When Ag2SnTe2Se in #36 is calculated with r²SCAN + SOC (remark: The undoped crystal's own electrons and holes change the coefficient by 10 μV/K or more up to 10¹⁹ per cm³ at 300 K, up to 10²⁰ at 600 K and up to 10²⁰ at 900 K, and the second set's often at heavier doping and lower temperature too. Those values, of which some even have their sign reversed, hang on the gap, and on giving electrons and holes the same relaxation time. r2SCAN usually makes a gap too narrow. HSE06 gives these bands a gap of 0.37 eV), the intrinsic c-axis conductivity per unit relaxation time (σc/τ) at T = 300 K is 0.30 ×10¹⁸ per Ω m s, the intrinsic c-axis conductivity per unit relaxation time (σc/τ) at T = 600 K is 1.6 ×10¹⁸ per Ω m s and the intrinsic c-axis conductivity per unit relaxation time (σc/τ) at T = 900 K is 3.2 ×10¹⁸ per Ω m s.

When calcium magnesium nickel oxide (CaMg14NiO16) in #47 (at 300 K) is calculated with r²SCAN+U, the median phonon mean free path for heat conduction is 190 nm, the median group velocity vg of the heat carriers is 5.8 km/s and the thermal-conductivity-weighted median phonon lifetime is 35 ps.

We ran HSE06 + SOC on CrB-type VB and found that its Seebeck coefficient S of the undoped material at 300 K is -18 uV/K, its Seebeck coefficient S of the undoped material at 600 K is -31 uV/K and its Seebeck coefficient S of the undoped material at 900 K is -40 uV/K.

We ran DFT-r2SCAN on gold tantalum sulfide (AuTaS2) in #187 and found that its square root of the per-axis mean-square displacement (MSD) of Au at 298 K is 0.117 Å, its square root of the per-axis mean-square displacement (MSD) of Ta at 298 K is 0.058 Å and its square root of the per-axis mean-square displacement (MSD) of S at 298 K is 0.068 Å.

We ran DFT-r2SCAN on calcium niobium oxide (Ca2Nb2O7) in #12 and found that its ν of the strongest IR band is 722 cm^-1, its integrated intensity of the strongest infrared absorption band is 2592 km/mol, its sum of infrared (IR) band intensities is 11397 km/mol and its highest LO frequency of the IR-active modes is 929 cm^-1.

We ran DFT-r2SCAN on BaB4S7 in #31 (remark: signs depend on the cell's orientation) and found that its piezoelectric charge constant (d15) is 0.2 pC/N, its piezoelectric charge constant (d24) is 1.0 pC/N, its piezoelectric charge constant (d31) is -1.2 pC/N, its piezoelectric charge constant (d32) is -1.0 pC/N and its piezoelectric charge constant (d33) is 2.3 pC/N.

When Ca3Al3SbSi2O14 in #150 is calculated with DFT-r2SCAN, the largest squared electromechanical coupling factor for thickness-shear vibration is 3.8 %, the maximum effective transverse piezoelectric stress constant of a clamped thin film is 0.81 C/m2 and the (e31,f²/ε)_max is 5.5 GPa.

We ran r²SCAN+U and HSE06 on cobalt iron fluoride (CoFeF6) in #2 and found that its ν of the strongest IR band is 505 cm^-1, its integrated intensity of the strongest infrared absorption band is 925 km/mol, its sum of infrared (IR) band intensities is 3722 km/mol and its highest LO frequency of the IR-active modes is 678 cm^-1.